Relaxed structures from a DFT study of AlEt3 adsorbed on aminated monoclinic HfO2(001), with 3.8 bridging NH2 and 3.8 bridging OH per nm²

They can include metastable forms and reference structures, such as a clean host or a free molecule. Learned potentials proposed many of the starting structures, and made any amorphous part.

A slab (AlC6H39Hf32N8O64), relaxed in r2SCAN+rVV10 with the first 40 atoms held:
150
Lattice="10.179 0 0 0 10.3684 0 0 0 33" pbc="T T F"
H 4.284 1.05 5.001
H 9.373 1.047 5
H 4.287 6.232 5
H 9.374 6.232 5.001
H 3.098 2.048 5.49
H 8.188 2.046 5.488
H 3.101 7.231 5.486
H 8.187 7.23 5.488
N 3.767 1.36 5.815
N 8.857 1.359 5.814
N 3.769 6.543 5.813
N 8.856 6.543 5.814
O 4.429 3.962 6.258
O 9.518 3.962 6.258
O 4.428 9.146 6.258
O 9.518 9.146 6.258
H 0.518 0.019 6.366
H 5.608 0.019 6.365
H 0.519 5.203 6.365
H 5.607 5.203 6.369
O 1.145 0.739 6.639
O 6.234 0.739 6.64
O 1.146 5.925 6.638
O 6.234 5.923 6.642
Hf 2.993 4.974 7.156
Hf 8.082 4.974 7.157
Hf 2.992 10.159 7.157
Hf 8.082 10.158 7.157
Hf 5.071 2.413 7.383
Hf 10.161 2.412 7.382
Hf 5.071 7.597 7.383
Hf 10.16 7.596 7.383
O 1.775 3.385 7.637
O 6.864 3.384 7.637
O 1.775 8.568 7.637
O 6.864 8.569 7.637
O 3.574 1.24 8.471
O 8.664 1.239 8.471
O 3.574 6.424 8.47
O 8.663 6.423 8.471
O 4.04 3.9 8.773
O 9.13 3.897 8.772
O 4.037 9.081 8.773
O 9.129 9.081 8.772
O 0.782 1.69 9.329
O 5.87 1.694 9.331
O 0.783 6.874 9.329
O 5.867 6.88 9.334
Hf 2.465 2.778 9.656
Hf 7.553 2.778 9.656
Hf 2.466 7.958 9.658
Hf 7.554 7.959 9.655
Hf 4.698 0.22 10.107
Hf 9.786 0.222 10.107
Hf 4.697 5.406 10.115
Hf 9.79 5.404 10.109
O 1.325 4.306 10.368
O 6.414 4.311 10.359
O 1.319 9.479 10.367
O 6.414 9.486 10.362
O 3.128 1.331 11.04
O 8.217 1.332 11.043
O 8.219 6.517 11.045
O 3.12 6.518 11.071
O 3.625 3.839 11.322
O 8.716 3.839 11.323
O 3.625 9.018 11.328
O 8.716 9.02 11.326
O 0.337 0.858 12.011
O 5.426 0.858 12.012
O 0.339 6.049 12.02
O 5.421 6.044 12.026
Hf 2.059 4.952 12.273
Hf 7.151 4.951 12.266
Hf 2.057 10.132 12.26
Hf 7.145 10.129 12.263
Hf 4.298 2.405 12.708
Hf 9.379 2.4 12.714
Hf 4.28 7.582 12.737
Hf 9.374 7.584 12.718
O 0.913 3.445 13.004
O 6.003 3.446 13.001
O 0.897 8.643 13.041
O 5.974 8.645 13.024
O 2.715 1.279 13.594
O 7.798 1.273 13.602
O 7.805 6.463 13.607
O 2.678 6.459 13.687
O 8.289 3.945 13.891
O 3.212 3.957 13.881
O 3.178 9.124 13.89
O 8.274 9.12 13.892
O 4.959 1.83 14.743
O 10.046 1.822 14.736
O 4.942 7.012 14.748
O 10.061 7 14.758
Hf 1.685 2.743 14.957
Hf 6.781 2.752 14.969
Hf 6.764 7.949 14.987
Hf 1.661 7.957 14.986
Hf 3.749 0.218 15.207
Hf 8.833 0.213 15.219
Hf 3.777 5.373 15.244
Hf 8.838 5.401 15.23
O 0.53 4.43 15.629
O 5.635 4.468 15.614
O 0.533 9.659 15.634
O 5.601 9.645 15.678
H 1.153 0.01 15.946
H 6.247 5.188 15.937
H 1.132 5.114 16
H 6.223 10.358 15.981
O 2.299 1.207 16.115
O 7.399 1.229 16.127
O 7.383 6.406 16.114
O 2.308 6.367 16.29
N 3.028 3.768 16.498
N 8.054 3.828 16.545
N 2.968 9.003 16.518
N 8.043 9.017 16.541
H 3.714 3.065 16.746
H 8.722 3.151 16.893
H 8.702 8.333 16.9
H 3.681 8.364 16.851
H 4.988 6.827 17.277
H 2.477 9.321 17.347
H 7.521 9.345 17.347
H 2.546 4.003 17.364
H 7.532 4.15 17.353
H 9.691 6.786 17.664
H 0.289 8.355 17.752
H 0.626 3.111 18.031
Al 1.982 6.406 18.178
C 0.245 7.377 18.247
H 4.847 5.398 18.303
C 4.893 6.494 18.323
H 9.747 4.305 18.766
H 5.853 6.758 18.781
C 0.489 3.736 18.921
C 3.662 7.101 19.005
H 3.773 8.19 19.059
C 1.681 4.669 19.153
H 2.59 4.078 19.33
C 9.858 7.56 19.662
H 8.895 8.082 19.678
H 0.313 3.053 19.759
H 1.525 5.164 20.127
H 3.651 6.767 20.051
H 9.708 6.598 20.158
H 0.365 8.136 20.289

A slab (AlC6H39Hf32N8O64), relaxed in r2SCAN+rVV10 with the first 40 atoms held:
150
Lattice="10.179 0 0 0 10.3684 0 0 0 33" pbc="T T F"
H 4.284 1.05 5.001
H 9.373 1.047 5
H 4.287 6.232 5
H 9.374 6.232 5.001
H 3.098 2.048 5.49
H 8.188 2.046 5.488
H 3.101 7.231 5.486
H 8.187 7.23 5.488
N 3.767 1.36 5.815
N 8.857 1.359 5.814
N 3.769 6.543 5.813
N 8.856 6.543 5.814
O 4.429 3.962 6.258
O 9.518 3.962 6.258
O 4.428 9.146 6.258
O 9.518 9.146 6.258
H 0.518 0.019 6.366
H 5.608 0.019 6.365
H 0.519 5.203 6.365
H 5.607 5.203 6.369
O 1.145 0.739 6.639
O 6.234 0.739 6.64
O 1.146 5.925 6.638
O 6.234 5.923 6.642
Hf 2.993 4.974 7.156
Hf 8.082 4.974 7.157
Hf 2.992 10.159 7.157
Hf 8.082 10.158 7.157
Hf 5.071 2.413 7.383
Hf 10.161 2.412 7.382
Hf 5.071 7.597 7.383
Hf 10.16 7.596 7.383
O 1.775 3.385 7.637
O 6.864 3.384 7.637
O 1.775 8.568 7.637
O 6.864 8.569 7.637
O 3.574 1.24 8.471
O 8.664 1.239 8.471
O 3.574 6.424 8.47
O 8.663 6.423 8.471
O 4.039 3.897 8.771
O 9.127 3.896 8.773
O 4.04 9.082 8.772
O 9.129 9.083 8.773
O 0.778 1.694 9.332
O 5.871 1.693 9.332
O 0.78 6.877 9.33
O 5.869 6.879 9.332
Hf 2.465 2.775 9.654
Hf 7.555 2.775 9.659
Hf 2.463 7.962 9.655
Hf 7.554 7.963 9.657
Hf 4.701 0.22 10.109
Hf 9.787 0.222 10.114
Hf 4.697 5.406 10.107
Hf 9.787 5.404 10.107
O 1.323 4.301 10.362
O 6.411 4.3 10.364
O 1.323 9.495 10.359
O 6.418 9.495 10.364
O 3.13 1.333 11.045
O 3.128 6.517 11.042
O 8.217 6.516 11.041
O 8.209 1.334 11.072
O 3.626 3.835 11.324
O 8.715 3.835 11.329
O 3.626 9.024 11.322
O 8.716 9.024 11.322
O 0.332 0.862 12.025
O 5.425 0.858 12.024
O 0.337 6.044 12.011
O 5.423 6.037 12.015
Hf 2.055 4.944 12.261
Hf 7.146 4.946 12.261
Hf 2.061 10.136 12.265
Hf 7.151 10.139 12.274
Hf 4.285 2.4 12.715
Hf 9.37 2.399 12.739
Hf 4.29 7.585 12.711
Hf 9.388 7.59 12.708
O 5.995 3.444 13.028
O 0.885 3.463 13.026
O 0.913 8.633 13.002
O 6.009 8.623 12.992
O 2.714 1.28 13.607
O 2.707 6.458 13.6
O 7.807 6.463 13.594
O 7.771 1.277 13.688
O 3.187 3.937 13.888
O 8.269 3.94 13.893
O 3.198 9.13 13.889
O 8.304 9.144 13.883
O 4.951 7.02 14.731
O 10.051 7.016 14.744
O 4.969 1.821 14.761
O 10.036 1.828 14.753
Hf 6.777 7.928 14.949
Hf 1.679 2.767 14.988
Hf 6.751 2.775 14.988
Hf 1.692 7.941 14.971
Hf 3.75 0.218 15.225
Hf 8.866 0.194 15.25
Hf 3.744 5.405 15.21
Hf 8.84 5.403 15.209
O 5.636 4.506 15.58
O 5.623 9.613 15.611
O 0.549 9.652 15.618
O 0.513 4.463 15.676
H 1.159 0.001 15.949
H 6.253 5.221 15.915
H 1.134 5.178 15.979
H 6.222 10.29 15.998
O 2.308 1.229 16.12
O 2.313 6.422 16.127
O 7.389 6.396 16.114
O 7.391 1.186 16.282
N 2.952 3.846 16.538
N 8.06 3.825 16.528
N 8.117 8.952 16.499
N 2.982 9.02 16.553
H 8.806 8.248 16.739
H 3.599 3.158 16.911
H 8.769 3.183 16.868
H 3.643 8.328 16.889
H 10.052 1.558 17.283
H 5.384 3.073 17.303
H 2.431 4.19 17.338
H 7.561 4.146 17.351
H 7.612 9.149 17.358
H 2.464 9.337 17.365
Al 7.02 1.252 18.16
C 5.467 2.498 18.231
H 9.9 0.093 18.259
C 9.958 1.186 18.316
H 4.55 1.888 18.278
H 5.71 9.288 18.316
H 0.744 1.427 18.777
C 6.402 9.869 18.941
C 8.739 1.784 19.023
H 8.874 2.867 19.129
H 7.225 9.183 19.189
C 5.458 3.509 19.386
H 4.582 4.168 19.378
H 6.342 4.154 19.361
H 4.783 0.435 20.086
H 8.713 1.404 20.053
C 5.688 10.217 20.261
H 5.473 3.006 20.356
H 5.394 9.329 20.828
H 6.327 0.446 20.919

A slab (AlC6H39Hf32N8O64), relaxed in r2SCAN+rVV10 with the first 40 atoms held:
150
Lattice="10.179 0 0 0 10.3684 0 0 0 33" pbc="T T F"
H 4.284 1.05 5.001
H 9.373 1.047 5
H 4.287 6.232 5
H 9.374 6.232 5.001
H 3.098 2.048 5.49
H 8.188 2.046 5.488
H 3.101 7.231 5.486
H 8.187 7.23 5.488
N 3.767 1.36 5.815
N 8.857 1.359 5.814
N 3.769 6.543 5.813
N 8.856 6.543 5.814
O 4.429 3.962 6.258
O 9.518 3.962 6.258
O 4.428 9.146 6.258
O 9.518 9.146 6.258
H 0.518 0.019 6.366
H 5.608 0.019 6.365
H 0.519 5.203 6.365
H 5.607 5.203 6.369
O 1.145 0.739 6.639
O 6.234 0.739 6.64
O 1.146 5.925 6.638
O 6.234 5.923 6.642
Hf 2.993 4.974 7.156
Hf 8.082 4.974 7.157
Hf 2.992 10.159 7.157
Hf 8.082 10.158 7.157
Hf 5.071 2.413 7.383
Hf 10.161 2.412 7.382
Hf 5.071 7.597 7.383
Hf 10.16 7.596 7.383
O 1.775 3.385 7.637
O 6.864 3.384 7.637
O 1.775 8.568 7.637
O 6.864 8.569 7.637
O 3.574 1.24 8.471
O 8.664 1.239 8.471
O 3.574 6.424 8.47
O 8.663 6.423 8.471
O 4.039 3.899 8.774
O 9.13 3.897 8.773
O 4.038 9.081 8.771
O 9.128 9.08 8.773
O 0.782 1.691 9.328
O 5.871 1.694 9.33
O 0.783 6.874 9.33
O 5.867 6.879 9.333
Hf 2.463 2.779 9.656
Hf 7.554 2.777 9.656
Hf 2.466 7.959 9.657
Hf 7.553 7.959 9.656
Hf 4.699 0.22 10.106
Hf 9.785 0.222 10.107
Hf 4.697 5.407 10.114
Hf 9.79 5.405 10.111
O 1.325 4.306 10.37
O 6.412 4.308 10.36
O 1.318 9.48 10.365
O 6.414 9.487 10.364
O 3.128 1.331 11.039
O 8.217 1.333 11.045
O 8.219 6.518 11.047
O 3.12 6.517 11.068
O 3.624 3.841 11.326
O 8.716 3.839 11.325
O 3.626 9.018 11.321
O 8.714 9.021 11.33
O 0.338 0.861 12.009
O 5.425 0.86 12.014
O 5.422 6.045 12.023
O 0.338 6.05 12.024
Hf 7.149 4.949 12.265
Hf 2.059 4.955 12.277
Hf 2.06 10.136 12.254
Hf 7.144 10.13 12.268
Hf 4.298 2.409 12.71
Hf 9.38 2.399 12.715
Hf 4.283 7.584 12.733
Hf 9.367 7.583 12.721
O 0.915 3.446 13.008
O 6.001 3.451 13.008
O 0.888 8.65 13.039
O 5.978 8.643 13.026
O 2.717 1.286 13.592
O 7.801 1.273 13.605
O 7.795 6.46 13.61
O 2.683 6.465 13.678
O 8.286 3.939 13.891
O 3.215 3.965 13.894
O 3.179 9.132 13.871
O 8.273 9.12 13.899
O 4.964 1.833 14.743
O 10.054 1.812 14.735
O 4.941 7.014 14.752
O 10.044 7.006 14.762
Hf 1.687 2.742 14.961
Hf 6.78 2.751 14.975
Hf 6.767 7.945 14.996
Hf 1.655 7.966 14.969
Hf 3.76 0.219 15.197
Hf 8.843 0.21 15.225
Hf 8.83 5.394 15.227
Hf 3.763 5.388 15.258
O 0.512 4.421 15.628
O 5.618 4.464 15.63
O 5.624 9.649 15.672
O 0.544 9.653 15.658
H 1.167 0.001 15.972
H 1.112 5.121 15.985
H 6.23 5.176 15.965
H 6.244 10.363 15.982
O 2.315 1.205 16.114
O 7.409 1.223 16.129
O 7.391 6.407 16.13
O 2.22 6.362 16.239
N 3.002 3.781 16.514
N 8.04 3.826 16.548
N 3.019 8.983 16.482
N 8.079 9.004 16.555
H 3.701 3.09 16.765
H 3.766 8.359 16.768
H 8.706 3.147 16.897
H 8.745 8.316 16.891
H 4.902 6.708 17.302
H 2.542 9.261 17.331
H 2.514 3.999 17.381
H 7.522 4.153 17.357
H 7.565 9.315 17.372
H 0.68 8.502 17.963
H 0.356 3.57 18.127
Al 2.366 6.436 18.129
C 4.382 6.611 18.277
H 4.96 4.529 18.61
H 4.604 7.583 18.744
H 9.792 5.011 18.797
C 1.131 7.888 18.754
C 0.368 4.241 18.991
C 5.108 5.513 19.066
H 6.188 5.687 19.132
C 1.762 4.845 19.197
H 0.279 7.37 19.218
H 2.491 4.036 19.331
H 2.586 9.405 19.414
C 1.751 8.818 19.812
H 0.018 3.66 19.85
H 4.727 5.441 20.087
H 1.769 5.352 20.178
H 1.036 9.533 20.231
H 2.159 8.247 20.651

A slab (AlC6H39Hf32N8O64), relaxed in r2SCAN+rVV10 with the first 40 atoms held:
150
Lattice="10.179 0 0 0 10.3684 0 0 0 33" pbc="T T F"
H 4.284 1.05 5.001
H 9.373 1.047 5
H 4.287 6.232 5
H 9.374 6.232 5.001
H 3.098 2.048 5.49
H 8.188 2.046 5.488
H 3.101 7.231 5.486
H 8.187 7.23 5.488
N 3.767 1.36 5.815
N 8.857 1.359 5.814
N 3.769 6.543 5.813
N 8.856 6.543 5.814
O 4.429 3.962 6.258
O 9.518 3.962 6.258
O 4.428 9.146 6.258
O 9.518 9.146 6.258
H 0.518 0.019 6.366
H 5.608 0.019 6.365
H 0.519 5.203 6.365
H 5.607 5.203 6.369
O 1.145 0.739 6.639
O 6.234 0.739 6.64
O 1.146 5.925 6.638
O 6.234 5.923 6.642
Hf 2.993 4.974 7.156
Hf 8.082 4.974 7.157
Hf 2.992 10.159 7.157
Hf 8.082 10.158 7.157
Hf 5.071 2.413 7.383
Hf 10.161 2.412 7.382
Hf 5.071 7.597 7.383
Hf 10.16 7.596 7.383
O 1.775 3.385 7.637
O 6.864 3.384 7.637
O 1.775 8.568 7.637
O 6.864 8.569 7.637
O 3.574 1.24 8.471
O 8.664 1.239 8.471
O 3.574 6.424 8.47
O 8.663 6.423 8.471
O 4.039 3.896 8.772
O 9.128 3.896 8.769
O 4.041 9.082 8.773
O 9.128 9.083 8.776
O 0.777 1.696 9.335
O 5.874 1.688 9.329
O 0.78 6.879 9.331
O 5.87 6.875 9.327
Hf 2.465 2.774 9.655
Hf 7.557 2.773 9.657
Hf 2.464 7.963 9.656
Hf 7.551 7.963 9.656
Hf 4.703 0.221 10.112
Hf 9.787 0.222 10.117
Hf 4.694 5.407 10.105
Hf 9.789 5.403 10.105
O 1.325 4.303 10.361
O 6.407 4.295 10.362
O 1.326 9.498 10.356
O 6.414 9.489 10.375
O 3.13 1.332 11.048
O 3.125 6.516 11.044
O 8.219 6.517 11.036
O 8.209 1.332 11.074
O 3.623 3.836 11.328
O 8.715 3.829 11.317
O 3.629 9.023 11.325
O 8.714 9.027 11.33
O 0.331 0.855 12.03
O 5.432 0.87 12.023
O 0.329 6.036 12.016
O 5.431 6.052 12
Hf 7.151 4.955 12.246
Hf 2.052 4.943 12.265
Hf 2.063 10.133 12.267
Hf 7.151 10.137 12.285
Hf 4.276 2.396 12.72
Hf 9.367 2.395 12.735
Hf 4.291 7.581 12.713
Hf 9.39 7.596 12.708
O 0.885 3.451 13.021
O 5.966 3.482 13.042
O 0.93 8.614 12.986
O 6.003 8.632 13.012
O 2.707 1.274 13.611
O 2.716 6.453 13.602
O 7.807 6.472 13.586
O 7.766 1.278 13.691
O 3.179 3.934 13.896
O 8.265 3.95 13.858
O 3.205 9.126 13.896
O 8.307 9.153 13.907
O 4.971 6.978 14.728
O 10.058 7.014 14.735
O 4.951 1.821 14.756
O 10.015 1.838 14.768
Hf 1.67 2.755 14.988
Hf 6.74 2.794 14.96
Hf 1.696 7.924 14.96
Hf 6.779 7.92 14.955
Hf 3.739 0.212 15.244
Hf 3.756 5.383 15.226
Hf 8.854 5.404 15.183
Hf 8.836 0.218 15.291
O 0.521 9.635 15.573
O 5.603 9.588 15.638
O 0.538 4.465 15.667
O 5.627 4.453 15.708
H 1.137 10.348 15.903
H 1.161 5.179 15.973
H 6.256 5.175 15.998
O 2.265 1.205 16.116
O 2.324 6.394 16.126
O 7.409 6.38 16.109
H 6.176 10.269 16.055
O 7.305 1.246 16.266
N 8.124 3.801 16.459
N 2.934 8.995 16.543
N 8.076 8.954 16.52
N 2.984 3.801 16.552
H 8.877 3.177 16.731
H 8.792 8.274 16.754
H 3.649 3.111 16.885
H 3.596 8.317 16.904
H 10.077 0.89 17.301
H 7.654 4.07 17.314
H 2.397 9.323 17.339
H 2.467 4.111 17.367
H 7.577 9.14 17.385
H 4.637 1.012 17.494
Al 7.51 1.287 18.144
C 9.504 0.974 18.243
H 6.041 9.337 18.384
C 4.756 0.682 18.543
H 9.904 1.921 18.634
H 6.289 3.585 18.691
H 3.886 0.062 18.77
H 9.667 9.225 18.779
C 6.107 10.357 18.779
H 8.809 4.218 19.03
H 4.663 1.601 19.127
C 7.017 2.933 19.198
C 9.973 10.204 19.159
H 0.882 10.179 19.288
C 8.153 3.781 19.791
H 6.237 10.23 19.861
H 6.444 2.53 20.044
H 9.538 10.3 20.157
H 8.798 3.173 20.431
H 7.787 4.611 20.404

A slab (AlC6H39Hf32N8O64), relaxed in r2SCAN+rVV10 with the first 40 atoms held:
150
Lattice="10.179 0 0 0 10.3684 0 0 0 33" pbc="T T F"
H 4.284 1.05 5.001
H 9.373 1.047 5
H 4.287 6.232 5
H 9.374 6.232 5.001
H 3.098 2.048 5.49
H 8.188 2.046 5.488
H 3.101 7.231 5.486
H 8.187 7.23 5.488
N 3.767 1.36 5.815
N 8.857 1.359 5.814
N 3.769 6.543 5.813
N 8.856 6.543 5.814
O 4.429 3.962 6.258
O 9.518 3.962 6.258
O 4.428 9.146 6.258
O 9.518 9.146 6.258
H 0.518 0.019 6.366
H 5.608 0.019 6.365
H 0.519 5.203 6.365
H 5.607 5.203 6.369
O 1.145 0.739 6.639
O 6.234 0.739 6.64
O 1.146 5.925 6.638
O 6.234 5.923 6.642
Hf 2.993 4.974 7.156
Hf 8.082 4.974 7.157
Hf 2.992 10.159 7.157
Hf 8.082 10.158 7.157
Hf 5.071 2.413 7.383
Hf 10.161 2.412 7.382
Hf 5.071 7.597 7.383
Hf 10.16 7.596 7.383
O 1.775 3.385 7.637
O 6.864 3.384 7.637
O 1.775 8.568 7.637
O 6.864 8.569 7.637
O 3.574 1.24 8.471
O 8.664 1.239 8.471
O 3.574 6.424 8.47
O 8.663 6.423 8.471
O 4.041 3.898 8.773
O 9.126 3.895 8.782
O 4.038 9.08 8.774
O 9.128 9.081 8.775
O 0.784 1.687 9.323
O 5.871 1.693 9.329
O 0.783 6.871 9.324
O 5.872 6.878 9.329
Hf 2.462 2.778 9.651
Hf 7.55 2.779 9.664
Hf 2.464 7.958 9.656
Hf 7.555 7.961 9.658
Hf 4.699 0.22 10.107
Hf 9.784 0.226 10.108
Hf 4.705 5.406 10.11
Hf 9.787 5.409 10.113
O 1.315 4.297 10.368
O 6.422 4.31 10.371
O 1.315 9.48 10.369
O 6.411 9.483 10.367
O 3.128 1.336 11.042
O 8.217 1.337 11.048
O 3.136 6.518 11.043
O 8.213 6.518 11.055
O 3.622 3.842 11.321
O 3.622 9.025 11.331
O 8.713 9.024 11.333
O 8.717 3.849 11.361
O 0.341 0.88 12.006
O 5.428 0.863 12.007
O 5.434 6.049 12.021
O 0.348 6.064 12.003
Hf 2.057 4.952 12.266
Hf 7.159 4.963 12.288
Hf 2.048 10.125 12.267
Hf 7.149 10.133 12.268
Hf 4.269 2.392 12.694
Hf 9.388 2.403 12.736
Hf 4.289 7.585 12.719
Hf 9.375 7.581 12.727
O 5.993 3.446 12.996
O 0.894 3.476 13.039
O 0.887 8.653 13.038
O 5.985 8.654 13.037
O 2.706 1.268 13.6
O 7.791 1.282 13.611
O 2.713 6.457 13.603
O 7.809 6.467 13.635
O 3.198 3.931 13.892
O 3.182 9.111 13.9
O 8.282 9.138 13.912
O 8.269 3.959 13.976
O 4.962 1.804 14.708
O 10.065 1.801 14.732
O 4.961 7.006 14.747
O 10.055 6.978 14.731
Hf 6.726 2.755 14.917
Hf 1.691 2.752 14.989
Hf 1.68 7.931 14.99
Hf 6.766 7.949 14.99
Hf 3.743 0.198 15.22
Hf 8.832 0.229 15.247
Hf 3.76 5.394 15.221
Hf 8.851 5.424 15.318
O 0.52 4.405 15.703
O 5.647 4.44 15.67
O 0.507 9.622 15.686
O 5.611 9.653 15.692
H 6.253 5.189 15.953
H 1.122 10.326 16.014
H 6.217 10.364 16.011
O 2.336 1.224 16.132
O 7.406 1.31 16.135
H 1.127 5.103 16.054
O 2.33 6.399 16.12
O 7.343 6.396 16.14
N 3.009 3.821 16.548
N 2.969 9 16.556
N 8.04 9.029 16.564
N 8.15 3.87 16.818
H 8.494 2.915 16.887
H 3.666 3.122 16.875
H 3.625 8.303 16.892
H 8.729 8.368 16.911
H 10.078 6.769 17.138
H 7.237 3.884 17.27
H 10.09 1.67 17.401
H 2.49 4.12 17.367
H 2.451 9.316 17.369
H 7.512 9.325 17.378
C 9.794 6.396 18.134
H 5.772 4.872 18.446
C 10.002 1.722 18.498
Al 9.051 4.563 18.504
H 8.989 7.065 18.464
H 1.208 3.354 18.731
H 1.694 5.998 18.689
H 8.977 1.435 18.752
H 0.488 0.941 18.883
H 6.487 6.411 18.881
C 0.171 3.129 19.004
C 0.844 6.584 19.043
H 1.175 7.627 19.098
C 6.258 5.414 19.269
C 7.52 4.694 19.766
H 5.495 5.53 20.047
H 0.18 3.102 20.103
H 7.247 3.692 20.125
H 0.632 6.261 20.067
H 7.887 5.211 20.665
